Relaxed structures from a DFT study of an O vacancy near the interface of Al2O3 on As-terminated GaAs(001)

They can include metastable forms and reference structures, such as a clean host or a free molecule. Learned potentials proposed many of the starting structures, and made any amorphous part.

A reaction's end (Al56As56Ga48H6O77), relaxed in HSE06:
243
Lattice="11.3358 0 0 0 11.3358 0 -0.0883 -0.3394 31.3893" pbc="T T T"
As 9.625 3.478 0.03
As 3.627 3.531 0.26
As 1.104 6.516 0.255
As 7.551 7.338 0.303
As 0.862 0.403 0.379
H 0.04 5.463 0.514
As 10.329 10.039 0.552
As 4.857 10.163 0.741
As 6.556 0.588 0.92
Ga 8.58 5.296 1.383
Ga 11.162 2.536 1.617
Ga 5.378 2.689 1.749
Ga 2.704 5.282 1.685
Ga 0.034 8.072 1.794
Ga 5.897 8.181 1.873
Ga 2.751 11.024 1.884
Ga 8.573 10.946 2.079
As 7.076 3.983 2.994
As 4.234 6.746 3.045
As 1.317 3.859 3.149
As 9.838 6.686 3.114
As 1.435 9.487 3.243
As 4.123 1.172 3.277
As 9.938 1.172 3.289
As 7.139 9.544 3.449
Ga 5.648 5.331 4.494
Ga 8.408 2.579 4.574
Ga 11.268 5.301 4.558
Ga 2.865 8.077 4.617
Ga -0.001 10.976 4.629
Ga 2.709 2.547 4.683
Ga 8.545 8.047 4.716
Ga 5.6 11.044 4.661
As 7.048 1.125 6.027
As 9.851 3.93 6.031
As 4.224 3.955 5.998
As 1.391 6.688 6.001
As 7.025 6.684 6.045
As 4.21 9.566 6.039
As 1.369 1.058 6.08
As 9.934 9.553 6.055
Ga 5.617 2.528 7.437
Ga 0.015 8.13 7.444
Ga 5.64 8.156 7.447
Ga 8.473 10.996 7.429
Ga 11.262 2.482 7.452
Ga 2.807 5.322 7.461
Ga 8.45 5.307 7.483
Ga 2.801 10.978 7.484
As 4.231 1.088 8.864
As 9.868 1.063 8.884
As 1.374 3.888 8.861
As 7.033 3.898 8.895
As 9.895 6.742 8.856
As 4.216 6.756 8.876
As 1.39 9.543 8.888
As 7.061 9.576 8.858
Ga 2.799 2.485 10.294
Ga 8.448 2.477 10.308
Ga 5.638 5.349 10.295
Ga 11.289 5.308 10.278
Ga 2.805 8.151 10.322
Ga 8.482 8.153 10.281
Ga 11.284 10.948 10.287
Ga 5.656 11.012 10.282
As 1.379 1.029 11.672
As 7.078 1.048 11.749
As 4.222 3.938 11.697
As 9.832 3.941 11.707
As 1.379 6.699 11.711
As 7.078 6.743 11.723
As 4.229 9.606 11.695
As 9.858 9.553 11.738
Ga 11.239 2.442 13.009
Ga 5.676 2.546 13.09
Ga 11.26 8.078 13.111
Ga 5.682 8.22 13.083
Ga 2.813 10.999 13.143
Ga 2.8 5.312 13.164
Ga 8.438 5.33 13.23
Ga 8.476 10.963 13.226
As 1.349 3.768 14.427
As 9.94 1.083 14.544
As 4.236 1.187 14.479
As 4.289 6.816 14.505
As 1.368 9.485 14.473
As 7.036 3.871 14.659
As 9.902 6.719 14.668
As 7.013 9.54 14.65
Ga 11.235 5.035 15.91
Ga 2.842 8.195 15.935
Ga 0.093 10.971 15.916
Ga 5.628 11.157 15.928
Ga 2.771 2.485 15.983
Ga 5.461 5.25 15.985
Ga 8.53 2.432 16.084
Ga 8.558 8.226 16.127
As 1.931 6.069 16.998
As 3.672 10.223 17.197
As 9.527 10.184 17.167
As 1.832 0.611 17.4
As 3.679 4.34 17.425
As 10.192 3.525 17.498
As 7.116 6.551 17.45
As 7.001 1.089 17.55
H 5.917 2.191 17.692
H 6.259 9.274 18.242
H 6.837 9.757 18.211
H 1.475 6.324 18.416
Al 8.786 5.135 18.577
Al 9.997 9.856 19.444
Al 4.176 10.169 19.6
O 9.751 6.094 19.705
Al 6.599 7.025 19.726
O 10.878 8.345 19.945
O 5.28 0.256 20.124
O 8.168 4.353 20.164
O 8.362 10.124 20.151
O 2.468 10.367 20.168
Al 7.226 0.124 20.336
O 2.706 1.99 20.285
O 2.218 7.507 20.254
Al 1.439 0.586 20.44
O 5.462 3.254 20.441
Al 1.161 9.077 20.403
O 5.131 6.303 20.459
O -0.009 10.674 20.456
O 8.235 1.596 20.579
Al 4.424 1.787 20.584
O 0.237 1.98 20.629
Al 3.994 7.738 20.619
O 0.373 4.65 20.65
Al 7.233 3.069 20.824
O 2.847 4.674 20.82
Al 1.586 5.923 20.818
O 7.777 7.696 20.806
Al 9.629 7.416 20.934
Al 1.531 3.276 20.964
Al 9.905 4.759 20.952
Al 4.579 4.723 21.157
Al 9.967 1.658 21.304
Al 7.864 9.227 21.856
O 9.676 3.273 22.073
O 9.599 8.904 22.147
O 7.193 10.912 22.146
O 9.758 6.059 22.192
O 1.042 9.059 22.175
O 1.753 0.635 22.307
O 4.39 1.697 22.357
O 3.781 7.72 22.404
Al 10.917 10.138 22.39
O 10.119 0.416 22.528
O 1.342 6.378 22.531
O 7.002 2.91 22.601
O 1.475 3.455 22.909
O 4.855 4.543 22.864
Al 3.388 0.396 23.035
Al 2.097 7.932 22.99
O 4.11 10.24 22.988
O 6.679 8.515 23.15
Al 4.935 8.806 23.247
Al 8.558 3.066 23.429
Al 5.443 2.605 23.452
Al 1.34 1.814 23.593
Al 1.315 5.073 23.72
Al 7.516 0.23 23.767
Al 9.542 5.939 23.917
O 11.195 10.335 24.194
O 8.63 1.559 24.253
O 6.012 0.941 24.373
O 8.489 4.518 24.37
Al 10.044 0.418 24.547
O 2.739 1.145 24.51
O 8.755 7.399 24.458
O -0.038 1.809 24.63
Al 4.607 5.063 24.597
O 2.769 5.598 24.603
O 8.656 10.423 24.576
O 11.102 5.373 24.666
O 2.072 8.49 24.656
Al 6.741 7.675 24.813
O 4.937 8.252 24.925
O 4.959 3.327 24.953
O 6.288 5.944 25.025
Al 9.123 8.894 25.339
Al 0.786 9.517 25.386
Al 7.498 4.903 25.839
Al 3.492 9.007 25.788
Al 5.606 0.371 26.005
O 4.247 10.601 25.964
Al 2.854 0.545 26.191
O 7.577 8.524 26.26
O 10.736 8.75 26.285
Al -0.017 1.986 26.409
Al 2.744 6.034 26.385
O 1.909 10.348 26.385
O 10.301 0.523 26.517
O 4.162 5.045 26.491
Al 10.829 5.125 26.502
O 8.993 5.62 26.605
Al 4.739 3.391 26.728
O 4.46 1.523 26.84
O 1.709 1.869 26.829
O 6.982 0.063 26.934
O 10.624 3.47 26.983
O 6.56 3.842 26.962
O 1.149 5.615 26.965
O 3.175 7.69 26.956
Al 7.719 8.41 27.985
Al 11.123 8.693 28.101
Al 10.334 0.319 28.283
O 3.773 3.161 28.42
Al 8.835 5.659 28.382
O 7.43 6.746 28.488
Al 6.944 0.142 28.646
Al 1.731 2.363 28.57
O 10.557 5.521 28.644
O 9.413 8.613 28.612
Al 4.452 1.406 28.745
O 11.214 1.773 28.731
Al 6.813 3.583 28.735
O 1.048 7.629 28.676
Al 2.967 7.72 28.75
O 0.199 10.346 28.666
O 8.478 4.037 28.883
Al 1.056 5.747 28.896
O 5.147 -0.229 29.005
O 6.242 1.939 28.989
O 8.805 0.019 29.116
O 2.669 0.898 29.073
Al 10.559 3.543 29.059
O 1.075 3.902 29.141
O 2.918 5.91 29.069
O 7.115 9.54 29.217
O 4.845 7.802 29.289
O 5.668 4.874 29.4
O 2.946 9.437 29.375
Al 3.911 4.5 29.626
Al 1.755 10.753 29.556
Al 6.113 6.585 29.737
Al 4.758 9.556 29.739
Al 8.802 9.732 29.953
H 6.848 0.415 30.855

A reaction's end (Al56As56Ga48H6O77), relaxed in HSE06:
243
Lattice="11.3358 0 0 0 11.3358 0 -0.0883 -0.3394 31.3893" pbc="T T T"
As 9.625 3.456 0.015
As 3.639 3.51 0.241
As 1.115 6.499 0.259
As 7.555 7.315 0.295
As 0.877 0.392 0.377
H 0.05 5.444 0.512
As 10.348 10.021 0.549
As 4.867 10.144 0.737
As 6.566 0.567 0.922
Ga 8.588 5.273 1.374
Ga 11.171 2.516 1.601
Ga 5.389 2.672 1.739
Ga 2.716 5.255 1.678
Ga 0.048 8.052 1.798
Ga 5.907 8.159 1.869
Ga 2.766 11.007 1.881
Ga 8.59 10.923 2.077
As 7.09 3.957 2.988
As 4.248 6.718 3.038
As 1.33 3.831 3.14
As 9.85 6.66 3.107
As 1.452 9.466 3.24
As 4.14 1.153 3.272
As 9.955 1.152 3.282
As 7.154 9.52 3.444
Ga 5.664 5.305 4.489
Ga 8.423 2.553 4.57
Ga 11.283 5.274 4.551
Ga 2.882 8.05 4.612
Ga 0.014 10.953 4.624
Ga 2.724 2.523 4.678
Ga 8.561 8.021 4.71
Ga 5.617 11.02 4.657
As 7.068 1.095 6.024
As 4.244 3.925 5.992
As 9.872 3.9 6.027
As 1.411 6.656 5.996
As 7.045 6.653 6.04
As 4.231 9.535 6.034
As 9.953 9.523 6.048
As 1.39 1.028 6.074
Ga 5.637 2.496 7.433
Ga 11.283 2.45 7.448
Ga 0.034 8.098 7.439
Ga 5.662 8.122 7.444
Ga 8.495 10.962 7.427
Ga 2.828 5.289 7.457
Ga 8.47 5.276 7.479
Ga 2.821 10.946 7.478
As 9.896 1.026 8.88
As 4.254 1.052 8.858
As 1.4 3.851 8.858
As 7.057 3.862 8.889
As 4.243 6.716 8.873
As 9.918 6.707 8.852
As 1.414 9.508 8.88
As 7.087 9.536 8.855
Ga 2.824 2.443 10.294
Ga 8.476 2.44 10.3
Ga -0.022 5.271 10.272
Ga 5.664 5.307 10.297
Ga 2.83 8.113 10.312
Ga 8.505 8.112 10.284
Ga -0.024 10.909 10.287
Ga 5.682 10.974 10.275
As 1.409 0.985 11.678
As 7.11 1.005 11.737
As 4.254 3.886 11.7
As 9.861 3.899 11.7
As 1.412 6.658 11.699
As 7.107 6.694 11.728
As 9.888 9.511 11.738
As 4.255 9.564 11.684
Ga 11.265 2.401 13.009
Ga 5.716 2.493 13.091
Ga 11.291 8.027 13.103
Ga 5.705 8.178 13.073
Ga 2.85 10.952 13.146
Ga 2.827 5.266 13.154
Ga 8.475 5.277 13.238
Ga 8.503 10.923 13.223
As 1.379 3.727 14.423
As 9.965 1.043 14.547
As 4.292 1.119 14.487
As 4.322 6.759 14.492
As 1.395 9.439 14.472
As 7.053 9.483 14.635
As 7.07 3.81 14.665
As 9.946 6.671 14.661
Ga 11.251 4.972 15.918
Ga 2.836 8.092 15.914
Ga 0.106 10.918 15.914
Ga 5.679 11.07 15.942
Ga 2.822 2.444 15.955
Ga 5.526 5.225 15.984
Ga 8.569 2.382 16.113
Ga 8.567 8.143 16.121
As 1.969 5.982 17.01
As 9.531 10.127 17.136
As 3.677 10.148 17.167
As 1.858 0.594 17.368
As 3.741 4.275 17.411
As 7.168 6.501 17.418
As 10.208 3.495 17.533
As 7.033 0.992 17.579
H 5.947 2.09 17.738
H 1.547 6.257 18.436
Al 8.785 5.136 18.597
H 5.985 8.947 19.25
Al 9.967 9.885 19.427
Al 6.543 7.445 19.542
Al 4.057 10.442 19.512
O 9.756 6.107 19.711
O 10.842 8.386 19.965
O 5.192 0.398 20.111
O 8.368 10.178 20.148
O 8.191 4.34 20.176
O 2.141 7.587 20.238
O 2.397 10.469 20.168
Al 7.203 0.157 20.261
O 2.658 2.07 20.324
O 5.069 6.536 20.304
Al 1.094 9.161 20.417
Al 1.37 0.658 20.471
O 5.431 3.386 20.491
O 11.275 10.728 20.459
O 8.173 1.638 20.605
Al 4.381 1.935 20.627
H 4.437 9.181 20.552
O 0.185 2.037 20.655
O 0.335 4.683 20.676
Al 3.835 7.713 20.716
O 2.828 4.793 20.798
Al 1.51 5.984 20.808
O 7.778 7.73 20.78
Al 7.194 3.127 20.872
Al 9.583 7.435 20.93
Al 1.5 3.342 20.99
Al 9.865 4.78 20.973
Al 4.586 4.932 21.116
Al 9.91 1.692 21.321
Al 7.837 9.247 21.819
O 9.635 3.297 22.113
O 7.145 10.93 22.115
O 9.719 6.084 22.201
O 9.563 8.932 22.171
O 1.007 9.126 22.19
O 1.701 0.691 22.325
O 4.366 1.732 22.395
Al 10.857 10.172 22.415
O 10.058 0.447 22.546
O 1.274 6.437 22.526
O 3.695 7.781 22.458
O 6.946 2.927 22.655
O 4.844 5.02 22.797
O 1.46 3.504 22.921
Al 3.327 0.418 23.024
Al 2.016 7.978 23.036
O 4.091 10.286 23.032
O 6.64 8.55 23.148
Al 4.898 8.839 23.28
Al 8.524 3.087 23.466
Al 1.317 1.869 23.623
Al 5.506 2.38 23.559
Al 7.542 0.195 23.737
Al 1.284 5.127 23.719
Al 9.511 5.964 23.921
O 11.181 10.389 24.211
O 8.587 1.57 24.276
O 6.028 0.861 24.413
O 8.47 4.543 24.396
O 2.721 1.167 24.516
Al 4.608 5.155 24.528
O 8.728 7.423 24.47
Al 10.026 0.456 24.583
O 2.715 5.663 24.605
O 8.655 10.432 24.589
O -0.065 1.854 24.657
O 11.073 5.406 24.67
O 2.028 8.54 24.691
O 4.944 3.386 24.841
Al 6.731 7.704 24.813
O 4.913 8.277 24.948
O 6.289 5.993 25.074
Al 9.106 8.906 25.36
Al 0.754 9.575 25.417
Al 3.466 9.016 25.812
Al 7.489 4.946 25.86
O 4.221 10.605 26.02
Al 5.61 0.324 26.061
Al 2.84 0.572 26.2
O 7.558 8.555 26.272
O 10.716 8.778 26.301
Al -0.028 2.01 26.449
O 4.139 5.051 26.444
Al 2.718 6.042 26.381
O 1.876 10.4 26.417
O 10.286 0.542 26.528
Al 10.81 5.147 26.498
O 8.991 5.654 26.628
Al 4.732 3.413 26.652
O 4.48 1.553 26.806
O 1.714 1.917 26.815
O 6.538 3.84 26.932
O 6.997 0.051 26.972
O 10.602 3.499 27
O 1.122 5.633 26.979
O 3.151 7.696 26.966
Al 7.701 8.427 27.995
Al 11.108 8.701 28.117
Al 10.325 0.329 28.295
O 3.744 3.17 28.396
Al 8.827 5.679 28.408
O 7.413 6.762 28.487
Al 1.765 2.398 28.556
O 9.398 8.617 28.623
Al 6.945 0.153 28.683
Al 4.453 1.429 28.734
O 11.222 1.786 28.698
Al 6.788 3.598 28.713
O 10.543 5.529 28.691
O 1.035 7.642 28.693
O 0.185 10.354 28.675
Al 2.956 7.728 28.756
O 8.444 4.058 28.884
Al 1.042 5.761 28.909
O 5.139 -0.212 29.003
O 2.671 0.904 29.039
O 6.232 1.954 28.989
O 8.806 0.025 29.142
Al 10.565 3.558 29.057
O 1.077 3.914 29.145
O 2.908 5.919 29.064
O 7.106 9.551 29.241
O 4.836 7.812 29.287
O 5.645 4.885 29.376
O 2.943 9.448 29.369
Al 1.754 10.767 29.538
Al 3.895 4.504 29.61
Al 6.098 6.589 29.732
Al 4.754 9.566 29.734
Al 8.798 9.732 29.97
H 6.858 0.401 30.855

A reaction's end (Al56As56Ga48H4O77), relaxed in HSE06:
241
Lattice="11.3358 0 0 0 11.3358 0 -0.0883 -0.3394 31.3893" pbc="T T T"
As 9.627 3.478 0.026
As 3.631 3.528 0.256
As 1.108 6.516 0.25
As 7.556 7.337 0.299
As 0.866 0.401 0.377
H 0.045 5.462 0.511
As 10.333 10.037 0.547
As 4.862 10.161 0.737
As 6.56 0.586 0.917
Ga 8.583 5.296 1.38
Ga 11.166 2.536 1.613
Ga 5.383 2.688 1.745
Ga 2.709 5.281 1.68
Ga 0.04 8.071 1.793
Ga 5.903 8.179 1.87
Ga 2.757 11.023 1.882
Ga 8.579 10.946 2.075
As 7.082 3.98 2.992
As 4.24 6.744 3.042
As 1.324 3.857 3.146
As 9.844 6.684 3.112
As 1.441 9.485 3.241
As 4.13 1.171 3.275
As 9.945 1.17 3.286
As 7.146 9.542 3.446
Ga 5.655 5.329 4.492
Ga 8.415 2.577 4.572
Ga 11.275 5.299 4.556
Ga 2.872 8.075 4.615
Ga 0.006 10.975 4.627
Ga 2.716 2.546 4.681
Ga 8.553 8.046 4.714
Ga 5.608 11.042 4.659
As 7.057 1.122 6.026
As 9.86 3.927 6.03
As 4.232 3.953 5.997
As 1.4 6.685 6.001
As 7.032 6.682 6.044
As 4.219 9.563 6.038
As 1.378 1.056 6.079
As 9.942 9.551 6.054
Ga 5.626 2.525 7.435
Ga 0.023 8.127 7.444
Ga 5.649 8.153 7.448
Ga 8.483 10.993 7.43
Ga 11.27 2.48 7.452
Ga 2.815 5.318 7.461
Ga 8.458 5.305 7.482
Ga 2.81 10.976 7.483
As 4.24 1.085 8.863
As 9.88 1.06 8.886
As 1.383 3.885 8.863
As 7.042 3.894 8.893
As 9.904 6.738 8.855
As 4.226 6.75 8.878
As 1.4 9.539 8.886
As 7.071 9.572 8.86
Ga 2.809 2.479 10.295
Ga 8.459 2.476 10.308
Ga 5.646 5.341 10.297
Ga 11.297 5.305 10.278
Ga 2.814 8.146 10.322
Ga 8.492 8.148 10.283
Ga 11.297 10.945 10.288
Ga 5.668 11.011 10.282
As 1.392 1.023 11.678
As 7.089 1.05 11.75
As 4.232 3.929 11.703
As 9.842 3.938 11.711
As 1.389 6.694 11.712
As 7.091 6.73 11.725
As 9.871 9.549 11.737
As 4.241 9.602 11.692
Ga 11.251 2.439 13.013
Ga 5.687 2.541 13.102
Ga 11.27 8.073 13.112
Ga 5.692 8.209 13.075
Ga 2.83 10.994 13.148
Ga 2.806 5.303 13.165
Ga 8.45 5.321 13.242
Ga 8.491 10.965 13.221
As 1.362 3.758 14.436
As 9.954 1.079 14.55
As 4.263 1.167 14.493
As 4.297 6.808 14.498
As 1.383 9.478 14.472
As 7.033 9.53 14.631
As 7.045 3.864 14.678
As 9.914 6.716 14.673
Ga 11.241 5.027 15.915
Ga 2.848 8.177 15.931
Ga 0.115 10.965 15.917
Ga 5.651 11.112 15.936
Ga 2.795 2.474 15.987
Ga 5.473 5.263 15.993
Ga 8.533 2.408 16.1
Ga 8.574 8.243 16.121
As 1.943 6.055 17
As 3.694 10.191 17.202
As 9.544 10.192 17.16
As 1.858 0.6 17.4
As 3.697 4.334 17.428
As 10.164 3.547 17.509
As 7.093 6.626 17.457
As 7.021 1.024 17.567
H 5.925 2.113 17.725
H 1.496 6.319 18.419
Al 8.754 5.166 18.581
Al 9.989 9.849 19.436
Al 4.178 10.17 19.601
O 9.743 6.102 19.704
Al 6.568 7.081 19.729
O 10.874 8.342 19.944
O 5.27 0.257 20.117
O 8.34 10.1 20.122
O 8.16 4.357 20.158
O 2.216 7.51 20.25
O 2.469 10.361 20.166
Al 7.227 0.121 20.296
O 2.702 1.991 20.28
Al 1.437 0.585 20.433
O 5.46 3.254 20.433
Al 1.155 9.077 20.399
O -0.012 10.672 20.448
O 5.119 6.307 20.451
O 8.234 1.595 20.564
Al 4.42 1.789 20.579
O 0.236 1.979 20.62
O 0.368 4.651 20.642
Al 3.986 7.735 20.624
Al 7.232 3.068 20.816
O 2.843 4.675 20.814
Al 1.581 5.924 20.812
O 7.767 7.69 20.821
Al 9.899 4.762 20.942
Al 9.62 7.419 20.937
Al 1.527 3.277 20.957
Al 4.576 4.723 21.148
Al 9.964 1.66 21.293
Al 7.856 9.232 21.849
O 9.671 3.274 22.061
O 9.593 8.913 22.139
O 7.197 10.919 22.125
O 9.758 6.058 22.188
O 1.037 9.059 22.171
O 1.749 0.635 22.301
O 4.385 1.701 22.352
O 3.776 7.723 22.405
Al 10.914 10.141 22.383
O 10.117 0.419 22.519
O 1.337 6.378 22.526
O 7 2.909 22.592
O 1.47 3.456 22.902
O 4.854 4.544 22.855
Al 3.385 0.399 23.029
Al 2.09 7.931 22.988
O 4.108 10.244 22.979
O 6.675 8.527 23.152
Al 4.93 8.811 23.247
Al 5.442 2.606 23.445
Al 8.555 3.068 23.42
Al 1.336 1.814 23.584
Al 7.513 0.232 23.75
Al 1.311 5.073 23.715
Al 9.541 5.939 23.914
O 8.626 1.561 24.243
O 11.192 10.339 24.188
O 6.011 0.94 24.363
O 8.486 4.518 24.362
Al 10.039 0.42 24.539
O 2.734 1.147 24.503
O 8.754 7.401 24.452
O -0.042 1.811 24.622
Al 4.606 5.063 24.589
O 2.767 5.598 24.595
O 8.652 10.426 24.566
O 11.1 5.373 24.664
O 2.067 8.491 24.653
Al 6.738 7.678 24.809
O 4.962 3.329 24.946
O 4.932 8.253 24.924
O 6.286 5.946 25.017
Al 9.12 8.897 25.331
Al 0.782 9.52 25.38
Al 7.495 4.903 25.831
Al 3.486 9.01 25.787
Al 5.607 0.372 25.996
O 4.245 10.604 25.956
Al 2.853 0.547 26.184
O 7.576 8.525 26.256
O 10.734 8.752 26.28
Al -0.019 1.988 26.4
Al 2.743 6.035 26.377
O 1.909 10.348 26.379
O 10.3 0.524 26.511
O 4.161 5.046 26.483
Al 10.828 5.126 26.503
O 8.989 5.62 26.598
Al 4.739 3.393 26.722
O 4.46 1.524 26.833
O 1.706 1.869 26.824
O 6.98 0.063 26.928
O 10.622 3.469 26.981
O 6.56 3.843 26.957
O 1.151 5.613 26.96
O 3.173 7.69 26.953
Al 7.719 8.411 27.98
Al 11.123 8.692 28.096
Al 10.334 0.319 28.277
O 3.776 3.162 28.414
Al 8.833 5.659 28.374
O 7.43 6.747 28.484
Al 6.943 0.14 28.64
Al 1.724 2.36 28.566
O 10.556 5.523 28.629
O 9.413 8.613 28.607
Al 4.452 1.407 28.738
O 11.213 1.772 28.729
Al 6.813 3.582 28.729
O 1.047 7.628 28.671
Al 2.967 7.718 28.746
O 0.199 10.345 28.66
O 8.479 4.036 28.879
Al 1.057 5.746 28.89
O 5.146 -0.229 29
O 6.242 1.938 28.983
O 8.806 0.019 29.11
O 2.668 0.898 29.067
Al 10.555 3.541 29.052
O 1.073 3.901 29.136
O 2.919 5.909 29.066
O 7.117 9.542 29.212
O 4.846 7.802 29.285
O 5.669 4.874 29.396
O 2.945 9.436 29.371
Al 3.912 4.499 29.622
Al 1.754 10.752 29.551
Al 6.113 6.585 29.734
Al 4.756 9.555 29.734
Al 8.803 9.733 29.948
H 6.848 0.416 30.851
